First-principles data

[LDA] polar orthorhombic (Pca21) HfO2 with Ba on 3.12% of the cation sites and compensating vacancies on 1.56% of the O sites, in-plane cell vectors of the polar phase's (001) plane scaled by +3% biaxial strain, own orientation of lowest energy, one special quasi-random Hf31BaO63 cell (remark: not checked against measurements): ΔE vs. polar Pca21 film = -27.1 meV per formula unit
[HSE06 on r2SCAN geometries] am-In2O3, In atom (bonded to 5 O; 3.95 Å from the defect) at an O vacancy (charge +2; the missing O was bonded to 4 In; nearest metals In at 2.2 Å, In at 2.4 Å, In at 2.4 Å, In at 2.7 Å and In at 4.0 Å) (remark: such values missed their lab check, which had only other elements; a learned potential made the glass; the sign means little, as η is near 1): ¹¹⁵In quadrupolar coupling constant C_Q = 140 MHz
[HSE06 band edges on the r2SCAN+rVV10 line-up] orthorhombic (Pca2_1) Hf0.5Zr0.5O2(001) ferroelectric capacitor with Mo(110) electrodes at zero bias, single-domain cation-ordered film of 10 cation layers, sharp interfaces, bcc Mo electrodes strained to the film lattice, P relative to cubic fluorite (remark: this method missed its lab check): φBn at the interface where P points from the electrode into the film = 2.06 eV, electron injection barrier at the electrode to which the polarization points = 1.87 eV, Φp (P pointing away from the interface) = 3.70 eV, hole injection barrier at the electrode to which the polarization points = 3.89 eV
[LDA] antipolar Pbca phase of ZrO2 with 6.25% Ge substitution on the cation sublattice, in-plane cell vectors of the polar phase's (001) plane scaled by +3% biaxial strain, own orientation of lowest energy, one special quasi-random Zr30Ge2O64 cell (remark: not checked against measurements): energy relative to the monoclinic film = 112.1 meV per formula unit
[PBEsol on r2SCAN+rVV10 geometries] a vacancy of Al paired with O in place of N at the 180° domain wall on (11-20) in wurtzite AlN, the armchair inversion boundary, charge -2, defect at (0.333, 0.667, 0) and (-0.333, 0.333, 0) of the non-polar parent's cell, one defect per 107 Å² of wall, wall moving held flat (remark: not checked against measurements; uncorrected for its images' field, which can attract the wall): overall energy barrier for the domain wall to pass the defect, easier direction = 2.299 eV, overall activation energy for the domain wall to cross the defect, harder direction = 2.367 eV
[r2SCAN-D4//ωB97X-D3(BJ)] the gas-phase dissociative ionization e⁻ + Fe(CO)2(NO) → Fe(CO)(NO) + CO⁺ + 2 e⁻ (remark: not checked against measurements): reaction threshold energy from thermochemistry at 0 K = 15.58 eV
[PBEsol ΔSCF on HSE06 geometries] SiO2/Si(111) stack, Si atom (bonded to 1 H at 1.52 Å, 1 O at 1.69 Å and 3 Si at 2.36 to 2.49 Å; bonded to the added H; 0.4 Å into the Si from the interface) at interstitial H (charge -1; 0.6 Å into the amorphous SiO2 from the interface) in a stack (remark: atoms' shifts narrowly missed their lab check; one small model of the interface; a lower structure may be missing; the frozen core made Si's shifts 12% too large in test molecules): Si 2p core-level shift relative to the mean binding energy inside defect-free Si = 0.02 eV, Si 2p core-level shift in the initial-state approximation, relative to the average for atoms inside the silicon in the absence of the defect = -0.34 eV, Si 2p BE shift due to core-hole screening, relative to the mean line inside the Si in the absence of the defect = 0.36 eV
[optB88-vdW//rev-vdW-DF2] O2 adsorbed on Co/Si-terminated CoSi(100) (remark: the same calculation in rev-vdW-DF2 missed its lab check; some starts fell apart, so it may be short-lived): ΔE_ads (negative for stable adsorption) = -2.40 eV, formation energy relative to H2O(g) and H2(g) = 2.37 eV
[r2SCAN+rVV10] Pca2_1 ZrO2:(Y,Ge) with 6.25% Y and 3.12% Ge on the cation sublattice and 1.56% charge-compensating V_O on the O sublattice, no applied stress, random alloy modelled by one Zr29Y2GeO63 SQS, single-domain, axis convention: 1 the longest axis, 3 parallel to P on the fluorite-referenced branch: unrelaxed-ion elastic constant C33 = 426 GPa
[transition-state theory on r2SCAN+rVV10] Zn2SiO4 in non-crystalline form, reaction Si-O + H2O → Si-OH + H-O of one molecule with one Si-O bond, one scissile bond (1.62 Å, chosen for a low TS), attacked Si center bound to 4 O, leaving-group O to 1 Si and 2 Zn at 95° and 142° to the scissile bond (remark: not checked against measurements; a learned potential made the glass; other bonds change too; the search is unsure in glasses with a metal; rough, as the saddle's unstable mode wasn't resolved; the attacked bond doesn't fully break; includes a lasting rearrangement of the glass; no tunnelling or back reaction): log₁₀ of the pseudo-first-order rate constant per bond in s⁻¹, in equilibrium with gas at 1 bar and 400 °C = 5.6, log₁₀ of the pseudo-first-order rate constant per bond in s⁻¹, in equilibrium with gas at 1 bar and 900 °C = 5.1
[LAK + Landauer transport] interstitial C at the Σ3 (111)[1-10] symmetric tilt grain boundary in CsCl-type NiAl, 3.52 solute atoms per nm² (remark: the same calculation in r2SCAN missed its lab check on pure metals' clean boundaries; may not be converged): change in specific resistance relative to the clean grain boundary = 0.105 fΩ m², RA product = 0.823 fΩ m², mean probability of electron backscattering at the interface = 47.0 %, areal Landauer conductance = 0.5712 ×10¹⁵ S/m²
[r2SCAN+rVV10] one Ru adatom on free-standing monolayer 1H-MoS2 with a 21.8° pentagon-heptagon tilt boundary containing S-S bonds, at the transition state for crossing the sheet: sheet deformation energy = 1.68 eV
[LDA] wz-GaN:Ca,Si with 4.17% Ca and 4.17% Si as percentages of all cation sites, stress-free, Ga44Ca2Si2N48 SQS supercell, one configuration (remark: not checked against measurements): static dielectric tensor component ε11 = ε22 at constant strain (3 ∥ c) = 9.90, static dielectric constant along c at fixed strain = 10.88
[r2SCAN with semicore states] amorphous In-Ga-Zn-O (In:Ga:Zn = 5:1:3), In atom (bonded to 5 O at 2.06 to 2.22 Å), defect-free, melt-quenched sample 4 (remark: such values missed their lab check, which had only other elements; a learned potential made the glass; the sign means little, as η is near 1): ¹¹⁵In quadrupolar coupling constant C_Q = 297 MHz
[r2SCAN+rVV10] hydrogen-passivated Ge(110) surface with one H per outermost Ge atom, surface Ge atom (bonded to 4 Ge; 2.0 Å below the surface's top heavy atom; one of 12 alike): smallest bond length d(Ge–Ge) = 2.43 Å, length of the longest germanium–germanium bond = 2.45 Å
[transition-state theory on r2SCAN+rVV10] single C atom adsorbed on clean TiN(100) (remark: this method missed its lab check on barriers): single-path hopping rate in the most favourable direction at 25 °C = 6.5e-14 s⁻¹, single-path hopping rate in the most favourable direction at 100 °C = 9.9e-09 s⁻¹, single-path hopping rate in the most favourable direction at 250 °C = 0.0082 s⁻¹, single-path hopping rate in the most favourable direction at 400 °C = 16 s⁻¹
[ωB97M-V/C-PCM//B3LYP-D4] H3O⁺-assisted hydrolytic Si–C bond rupture in aqueous medium (Si(OH)3-CH2CH2SiH3 cluster for SiC or SiCO), dissociative mechanism, 3 additional explicit waters, etchant concentration 1 mol/L (remark: this method missed its lab check; the change with temperature is unreliable; probably too high, as the hydronium must stay beside the bond): decadic logarithm of the Eyring–Polanyi rate per bond in s⁻¹ at 80 °C with etchant at 1 mol dm⁻³ = -17.0, decadic logarithm of the Eyring–Polanyi rate per bond in s⁻¹ at 160 °C with etchant at 1 mol dm⁻³ = -13.1
[HISS] Sn replacing Ga, plus added H, near the interface of an amorphous Al2O3 layer on amorphous InGaZnO4, in the amorphous InGaZnO4, 0.6 Å away from interface 1 (remark: one site in one model; shallow levels aren't counted; includes a wider rearrangement of the stack): stable defect charge at EF − EV = 0, with EV that of a-InGaZnO4 = 2 e, thermodynamically stable charge state for EF at the a-InGaZnO4 CBM = 0.00 e
[r2SCAN+rVV10] free-standing 1T-PtSe2 monolayer with Fe at the Pt site: most stable charge state for EF at midgap = 0.00 e
[PBEsol] perovskite SrTiO3 with 1 Zn for Ti and 2 La for Sr in 4 formula units, lowest arrangement found, stress-free, space group P1, pseudocubic axes a ≤ b ≤ c, single domain at 0 K and fixed strain (remark: the same calculation in r2SCAN+rVV10 missed its lab check; the cell is polar, so this may be a frozen ferroelectric's response; omits the quantum motion that keeps real SrTiO3 non-polar): mean static dielectric constant ε0 = 87.9, static dielectric tensor component εaa = 152, static relative permittivity along the b axis = 53.4, c-axis static dielectric constant = 58.0
[r2SCAN] amorphous In-Ga-Zn-O (In:Ga:Zn = 2:1:2), O atom (bonded to 3 Zn at 1.90 to 1.94 Å), defect-free, melt-quenched sample 3 (remark: such values missed their lab check; a learned potential made the glass): electric quadrupole coupling constant C_Q of the O-17 nucleus = 2.92 MHz, ηQ = 0.18
[r2SCAN+rVV10] ZrO2:Si (6.25 cat%) in the monoclinic P21/c phase, in-plane cell vectors of the polar phase's (111) plane scaled by +3% biaxial strain, own orientation of lowest energy, one special quasi-random Zr30Si2O64 cell: Bader charge of Si (average) = 3.28 e, Bader charge of Zr (average) = 2.68 e, Bader charge of O (average) = -1.36 e
[harmonic transition-state theory on rev-vdW-DF2] the reaction Al(CH3)3F* + TiF3* → Al(CH3)2F* + Ti(CH3)F3* on Al-terminated Al3Ti(110) (remark: this method missed its lab check on barriers): log10 of the forward reaction rate per site in s⁻¹ at unit coverages and 200 °C = 11.1, log10 of the forward reaction rate per site in s⁻¹ at unit coverages and 300 °C = 11.4, log10 of the forward reaction rate per site in s⁻¹ at unit coverages and 400 °C = 11.5, log10 of the reverse rate coefficient in s⁻¹ per surface site at 300 °C, for unit coverages of the reacting species = 3.5
[RPBE//rev-vdW-DF2] reaction of adsorbed WF5 with adsorbed AlH3F to form adsorbed WHF5 and AlH2F on W(110) (remark: only an estimate, as no saddle converged; further bonds break past the saddle): activation barrier from reactants adsorbed at infinite separation = 1.12 eV